First-principles data

[scalar-relativistic r²SCAN] an isolated pair of neutral Ta and Pb atoms, lowest electronic state found: highest occupied molecular orbital energy at a separation of 0.45 Å = -2.03 eV, highest occupied molecular orbital energy at a separation of 0.5 Å = -3.63 eV, highest occupied molecular orbital energy at a separation of 0.6 Å = -3.91 eV, highest occupied molecular orbital energy at a separation of 0.7 Å = -5.25 eV, highest occupied molecular orbital energy at a separation of 0.8 Å = -5.10 eV, highest occupied molecular orbital energy at a separation of 0.9 Å = -4.96 eV
[scalar-relativistic r²SCAN] Lu–Lu pair (neutral atoms, isolated), best candidate found for the electronic ground state: highest occupied molecular orbital energy at a separation of 1.5 Å = -2.84 eV, highest occupied molecular orbital energy at a separation of 1.6 Å = -2.61 eV, highest occupied molecular orbital energy at a separation of 1.8 Å = -2.95 eV, highest occupied molecular orbital energy at a separation of 2 Å = -2.31 eV, highest occupied molecular orbital energy at a separation of 2.2 Å = -3.36 eV, highest occupied molecular orbital energy at a separation of 2.4 Å = -3.36 eV